Relaxed structures from a DFT study of anatase TiO2 with 1 P for Ti and 1 N for O in 16 formula units; lowest arrangement found, stress-free

They can include metastable forms, forms that only their symmetry keeps from distorting, and reference structures, such as a clean host or a free molecule. Many lattices were held, and may come from another functional. Learned potentials proposed many of the starting structures, and made any amorphous part.

A crystal, started in the anatase structure (1 N, 31 O, 1 P and 15 Ti atoms), loosely relaxed in PBEsol with the lattice free:
48
Lattice="7.5587 -0.0011 0.0036 -0.001 7.6046 -0.0007 0.0046 -0.0008 9.394" pbc="T T T"
Ti 7.527 3.801 0.014
Ti 7.546 7.591 0.005
Ti 3.761 0.061 0.125
O 7.55 5.706 0.327
O 0.007 1.901 0.352
O 3.74 1.961 0.416
O 3.807 5.698 0.795
O 7.546 3.778 1.937
O 7.555 0.012 1.956
O 3.826 0.103 2.011
O 3.859 3.82 2.07
Ti 0.011 1.9 2.333
Ti 0.116 5.701 2.297
P 4.087 5.358 2.377
Ti 3.79 1.83 2.452
O 1.855 5.616 2.624
O 5.637 5.602 2.554
O 1.886 1.938 2.755
O 5.695 1.927 2.77
N 3.787 5.678 3.969
O 7.516 5.753 4.22
O 0.008 1.885 4.342
O 3.784 1.915 4.373
Ti 1.914 5.722 4.6
Ti 1.879 1.906 4.727
Ti 5.7 1.921 4.724
Ti 5.639 5.743 4.689
O 1.903 0.001 5.074
O 5.65 0.016 5.093
O 1.861 3.819 5.074
O 5.688 3.814 5.089
O 1.94 5.714 6.619
O 5.607 5.717 6.635
O 1.903 1.911 6.683
O 5.654 1.914 6.701
Ti 1.872 3.84 7.009
Ti 5.674 3.818 7.034
Ti 1.907 7.595 7.043
Ti 5.642 0.013 7.066
O 7.554 3.823 7.413
O 7.556 7.594 7.435
O 3.77 3.833 7.459
O 3.775 7.597 7.473
O 5.649 3.849 9.022
O 1.894 3.877 9.025
O 1.914 7.562 9.044
O 5.639 7.593 9.045
Ti 3.741 3.78 9.384

A crystal, started in the anatase structure (1 N, 31 O, 1 P and 15 Ti atoms), loosely relaxed in PBEsol with the lattice free:
48
Lattice="7.4966 -0.0005 0.0035 -0.0005 7.5313 0.0134 0.0041 0.0168 9.4767" pbc="T T T"
O 3.698 1.919 0.364
O 7.471 1.919 0.361
O 0.002 5.679 0.433
O 3.669 5.678 0.433
O 3.71 0.009 1.971
O 7.461 0.011 1.97
O 3.704 3.812 1.965
O 7.467 3.811 1.964
Ti 3.717 1.927 2.339
Ti 7.458 1.928 2.34
Ti 3.721 5.681 2.429
Ti 7.456 5.682 2.418
O 1.838 1.88 2.666
O 5.586 1.906 2.715
O 5.587 5.672 2.865
O 1.83 5.642 3.024
O 3.725 1.938 4.293
O 7.446 1.939 4.292
O 3.614 5.672 4.441
O 0.043 5.677 4.457
Ti 1.837 1.669 4.624
Ti 5.585 1.916 4.706
P 1.904 5.67 4.747
Ti 5.661 5.681 4.817
O 1.837 4.005 5.001
N 1.839 7.41 4.952
O 5.58 0.041 5.126
O 5.581 3.797 5.131
O 1.835 1.924 6.539
O 1.877 5.7 6.469
O 5.601 1.915 6.704
O 5.591 5.684 6.74
Ti 1.84 0.056 6.998
Ti 1.838 3.79 6.963
Ti 5.585 0.046 7.099
Ti 5.582 3.776 7.095
O 3.706 0.046 7.48
O 7.475 0.027 7.479
O 3.699 3.79 7.46
O 7.48 3.808 7.459
O 1.841 0.022 9.037
O 1.84 3.864 9
O 5.589 0.021 9.07
O 5.588 3.846 9.06
Ti 3.697 0.039 9.465
Ti 7.48 0.041 9.461
Ti 3.693 3.827 9.454
Ti 7.483 3.825 9.45

A crystal, started in the anatase structure (1 N, 31 O, 1 P and 15 Ti atoms), loosely relaxed in PBEsol with the lattice free:
48
Lattice="7.6208 0.0007 -0.005 0.0007 7.4633 0.0131 -0.0062 0.0164 9.6461" pbc="T T T"
Ti 7.525 3.68 0.176
O 3.831 1.824 0.399
O 7.615 1.81 0.423
O 3.737 5.54 0.405
O 0.097 5.552 0.442
O 3.729 3.693 1.999
O 3.954 7.395 1.96
O 7.423 7.392 1.983
O 0.022 3.689 2.058
Ti 3.787 1.799 2.415
Ti 3.795 5.553 2.445
Ti 0.011 1.755 2.467
Ti 0.006 5.593 2.497
N 1.893 1.62 2.747
O 1.892 5.707 2.829
O 5.696 1.909 2.857
O 5.699 5.472 2.857
O 3.811 1.748 4.424
O 7.595 1.731 4.425
O 3.792 5.604 4.415
O 7.612 5.617 4.425
Ti 1.907 1.781 4.582
O 1.88 3.645 4.639
Ti 5.696 1.828 4.764
Ti 1.907 5.375 4.799
Ti 5.694 5.577 4.805
O 5.683 7.424 5.247
O 5.674 3.7 5.256
O 1.903 7.413 5.563
O 5.744 1.828 6.822
O 1.873 4.966 6.811
O 5.733 5.576 6.83
O 1.862 2.278 6.912
Ti 5.607 3.697 7.212
Ti 5.703 7.451 7.242
Ti 1.894 0.386 7.299
O 3.77 0.063 7.636
P 1.514 3.681 7.552
O 0.035 0.047 7.651
O 3.913 3.655 7.742
O 7.585 3.656 7.719
O 1.863 3.678 9.085
O 1.901 0.02 9.248
O 5.714 7.364 9.195
O 5.744 3.762 9.328
Ti 3.893 3.695 9.64
Ti 3.81 7.414 9.638
Ti 7.613 7.415 9.634

A crystal, started in the anatase structure (1 N, 31 O, 1 P and 15 Ti atoms), relaxed in PBEsol with the lattice free:
48
Lattice="7.5861 -0.0012 -0.007 -0.0012 7.4746 -0.0153 -0.0087 -0.0192 9.6335" pbc="T T T"
Ti 0.004 0.022 0.015
Ti 0.086 3.749 0.05
N 3.833 2.259 0.45
O 7.563 5.626 0.429
O 7.55 1.872 0.45
O 3.832 5.015 0.475
O 3.779 7.44 1.728
O 0.015 0.01 2.028
O 0.025 3.746 2.009
Ti 3.775 5.514 2.427
Ti 0.005 5.632 2.442
Ti 0.008 1.868 2.467
Ti 3.78 1.937 2.485
O 3.793 3.718 2.631
O 1.898 5.665 2.832
O 5.688 5.67 2.818
O 1.892 1.788 2.872
O 5.695 1.782 2.86
O 0.004 1.962 4.429
O 0.004 5.528 4.405
O 3.792 5.772 4.404
O 3.794 1.695 4.486
Ti 5.677 1.819 4.792
Ti 1.898 1.859 4.84
Ti 1.904 5.613 4.812
Ti 5.673 5.646 4.761
O 1.998 3.742 5.242
O 5.616 3.741 5.193
O 1.778 -0.007 5.288
O 5.837 -0.008 5.255
O 1.865 1.883 6.84
O 5.677 1.868 6.808
O 1.952 5.599 6.831
O 5.586 5.614 6.792
Ti 5.753 3.742 7.092
Ti 1.889 -0.011 7.277
Ti 5.671 -0.01 7.273
Ti 1.81 3.738 7.267
O 3.78 0.078 7.631
O 7.539 3.794 7.556
O 7.57 7.424 7.668
O 3.814 3.717 7.838
O 5.659 0.039 9.225
O 1.899 0.057 9.242
O 1.774 3.696 9.157
O 5.713 3.704 9.162
P 4.152 3.671 9.394
Ti 3.79 0.417 9.614

A crystal, started in the anatase structure (1 N, 31 O, 1 P and 15 Ti atoms), relaxed in r2SCAN+rVV10 with the lattice free:
48
Lattice="7.5984 -0.0022 -0.0085 -0.0022 7.4752 -0.0133 -0.0106 -0.0166 9.6128" pbc="T T T"
Ti 0.006 0.02 0.016
Ti 0.081 3.749 0.051
O 7.556 1.869 0.441
N 3.847 2.265 0.445
O 7.568 5.626 0.426
O 3.843 5.003 0.464
O 3.782 7.442 1.73
O 0.015 0.01 2.031
O 0.02 3.745 2.009
Ti 3.776 5.524 2.414
Ti 0.001 5.631 2.44
Ti 0.005 1.869 2.466
Ti 3.782 1.952 2.48
O 3.8 3.725 2.647
O 1.898 5.661 2.821
O 5.694 5.67 2.807
O 1.893 1.795 2.863
O 5.702 1.784 2.851
O 0.002 1.973 4.423
O 0.001 5.519 4.401
O 3.795 5.796 4.392
O 3.798 1.68 4.482
Ti 5.675 5.649 4.747
Ti 5.682 1.817 4.781
Ti 1.899 1.861 4.831
Ti 1.907 5.612 4.8
O 5.858 -0.009 5.239
O 2.015 3.744 5.227
O 5.608 3.741 5.177
O 1.764 -0.006 5.274
O 1.864 1.886 6.832
O 5.692 1.869 6.798
O 1.967 5.6 6.822
O 5.581 5.614 6.781
Ti 5.766 3.742 7.072
Ti 1.89 -0.012 7.259
Ti 5.679 -0.014 7.257
Ti 1.82 3.74 7.258
O 7.551 3.804 7.52
O 3.784 0.092 7.607
O 7.58 7.42 7.651
O 3.821 3.709 7.831
O 1.76 3.702 9.141
O 5.724 3.708 9.145
O 5.663 0.029 9.208
O 1.904 0.051 9.227
P 4.176 3.67 9.373
Ti 3.796 0.418 9.59

A crystal, started in the anatase structure (1 N, 31 O, 1 P and 15 Ti atoms), relaxed in LDA with the lattice free:
48
Lattice="7.5141 -0.0003 -0.0106 -0.0004 7.4159 -0.0152 -0.0133 -0.0191 9.5522" pbc="T T T"
Ti 0.002 0.016 0.02
Ti 0.089 3.716 0.038
O 7.478 1.86 0.436
N 3.791 2.235 0.439
O 7.494 5.577 0.418
O 3.787 4.997 0.466
O 3.743 7.386 1.727
O 0.014 0.008 2.008
O 0.021 3.715 1.991
Ti 0.004 1.856 2.441
Ti 3.739 5.479 2.4
Ti 0.002 5.583 2.418
Ti 3.744 1.913 2.46
O 3.761 3.69 2.596
O 1.871 1.77 2.845
O 5.641 1.761 2.83
O 1.877 5.623 2.806
O 5.633 5.632 2.789
O 3.757 1.678 4.448
O 0.003 1.961 4.394
O 0.002 5.472 4.372
O 3.755 5.732 4.369
Ti 5.62 5.601 4.722
Ti 1.88 1.843 4.797
Ti 5.628 1.81 4.752
Ti 1.887 5.57 4.77
O 5.555 3.712 5.146
O 1.749 -0.006 5.239
O 5.793 -0.007 5.212
O 1.99 3.712 5.199
O 5.526 5.57 6.733
O 1.842 1.867 6.784
O 5.618 1.856 6.753
O 1.93 5.557 6.773
Ti 5.691 3.715 7.037
Ti 1.863 -0.009 7.213
Ti 5.614 -0.008 7.206
Ti 1.8 3.71 7.198
O 7.469 3.767 7.505
O 3.739 0.082 7.563
O 7.494 7.368 7.596
O 3.772 3.693 7.756
O 1.779 3.666 9.086
O 5.646 3.681 9.087
O 1.877 0.046 9.168
O 5.601 0.029 9.152
P 4.085 3.648 9.312
Ti 3.747 0.401 9.532

A crystal, started in the anatase structure (1 N, 31 O, 1 P and 15 Ti atoms), loosely relaxed in PBEsol with the lattice free:
48
Lattice="7.6325 -0.0015 0.0079 -0.0015 7.4544 0.009 0.0099 0.0114 9.635" pbc="T T T"
Ti 0.049 0.033 0.026
Ti 0.048 3.698 0.039
Ti 3.836 7.358 0.014
O 0.065 1.865 0.391
O 0.08 5.596 0.467
O 3.848 1.872 0.738
O 0.003 0.014 2.024
O 7.627 3.725 2.016
O 3.879 6.878 2.022
O 3.889 4.19 2.089
Ti 0.132 5.595 2.418
Ti 0.031 1.866 2.544
Ti 3.85 2.283 2.547
O 5.705 1.942 2.831
O 1.984 1.956 2.814
P 4.238 5.59 2.753
O 5.786 5.553 2.936
O 1.827 5.555 2.957
O 3.882 5.573 4.282
N 0.027 1.815 4.431
O 3.845 1.943 4.422
O 7.625 5.655 4.554
Ti 1.892 1.862 4.815
Ti 5.801 1.863 4.824
Ti 1.851 5.612 4.846
Ti 5.845 5.614 5.036
O 5.639 0.006 5.317
O 5.728 3.742 5.319
O 1.947 3.759 5.279
O 2.031 7.447 5.285
O 1.866 1.868 6.836
O 5.904 1.863 6.873
O 2.049 5.604 6.877
O 5.726 5.602 6.93
Ti 1.965 0.021 7.292
Ti 1.931 3.725 7.257
Ti 5.822 3.681 7.312
Ti 5.776 0.051 7.351
O 3.871 3.572 7.64
O 3.87 0.16 7.705
O 0.058 3.818 7.666
O 0.057 7.394 7.697
O 1.955 3.675 9.241
O 1.969 0.059 9.269
O 5.774 0.066 9.284
O 5.787 3.664 9.255
Ti 3.85 3.772 9.501
O 3.878 5.568 9.51

A crystal, started in the anatase structure (1 N, 31 O, 1 P and 15 Ti atoms), loosely relaxed in PBEsol with the lattice free:
48
Lattice="7.492 -0.0002 -0.0019 -0.0002 7.4943 0.0008 -0.0024 0.001 9.5182" pbc="T T T"
Ti 3.745 0.042 0.075
Ti 3.744 3.707 0.102
O 0.003 1.879 0.384
O 0.007 5.626 0.368
N 3.745 1.873 0.517
O 3.761 5.636 0.707
O 7.489 0.01 1.96
O 7.489 3.747 1.964
O 3.747 3.893 2.139
O 3.747 7.362 2.158
Ti 0.077 5.624 2.276
Ti 3.748 1.825 2.4
Ti 0 1.877 2.398
P 3.785 5.606 2.376
O 1.985 5.627 2.638
O 5.497 5.626 2.662
O 1.867 1.877 2.807
O 5.626 1.877 2.804
O 3.734 5.62 4.078
O 0.005 5.634 4.225
O 0 1.882 4.372
O 3.746 1.889 4.442
Ti 1.862 5.632 4.705
Ti 5.635 5.632 4.677
Ti 1.884 1.89 4.765
Ti 5.611 1.89 4.765
O 1.875 3.777 5.145
O 5.617 3.779 5.139
O 1.883 7.486 5.144
O 5.609 7.484 5.137
O 1.877 1.885 6.749
O 5.608 1.885 6.742
O 1.904 5.631 6.677
O 5.576 5.631 6.673
Ti 1.888 0.005 7.144
Ti 5.593 3.769 7.143
Ti 5.598 7.493 7.135
Ti 1.892 3.763 7.153
O 7.488 3.775 7.531
O 7.488 7.488 7.524
O 3.743 3.788 7.579
O 3.743 7.478 7.577
O 1.877 3.798 9.125
O 5.609 3.795 9.122
O 1.874 7.453 9.118
O 5.612 7.456 9.116
Ti 7.483 0.024 9.491
Ti 7.483 3.735 9.492

A crystal, started in the anatase structure (1 N, 31 O, 1 P and 15 Ti atoms), loosely relaxed in PBEsol with the lattice free:
48
Lattice="7.593 -0.0005 0.0218 -0.0005 7.5023 0.0013 0.0272 0.0017 9.6169" pbc="T T T"
O 3.842 1.871 0.422
O 3.825 5.618 0.401
O 7.587 5.615 0.722
O 0.031 3.14 1.946
O 0.042 0.448 2.011
O 3.785 3.76 2.001
O 3.787 7.495 1.97
Ti 3.902 1.876 2.371
Ti 3.784 5.634 2.412
Ti 0.037 6.043 2.464
P 0.392 1.852 2.679
O 1.935 1.814 2.848
O 1.872 5.727 2.768
O 5.736 5.727 2.813
O 5.597 1.824 2.899
O 0.03 1.828 4.208
O 3.802 5.547 4.35
O 7.593 5.653 4.412
O 3.768 1.909 4.485
Ti 5.611 1.86 4.797
Ti 5.72 5.589 4.785
Ti 1.933 5.582 4.873
Ti 1.983 1.861 4.995
O 1.751 3.72 5.195
O 5.751 3.725 5.217
O 1.836 7.494 5.201
O 5.677 7.495 5.218
O 1.925 1.864 6.834
O 5.848 1.862 6.802
N 2.154 5.594 6.782
O 5.625 5.604 6.773
Ti 5.727 3.74 7.243
Ti 1.965 7.385 7.201
Ti 5.693 7.478 7.201
Ti 1.923 3.806 7.251
O 3.854 0.1 7.622
O 0.031 3.889 7.633
O 0.035 7.32 7.56
O 3.856 3.632 7.654
O 1.931 3.802 9.23
O 5.738 3.803 9.225
O 1.945 7.409 9.197
O 5.726 7.41 9.19
Ti 0.032 0.043 9.419
O 0.036 1.831 9.408
Ti 7.617 3.632 9.591
Ti 3.827 3.761 9.599
Ti 3.829 7.484 9.6
